According to RPBE, diffusion of H along the Σ9 (114)[1-10] symmetric tilt grain boundary of fcc Rh (remark: the same calculation in r2SCAN missed its lab check) has a solute segregation energy from the preferred site in bulk rhodium (negative for binding) of -0.17 eV.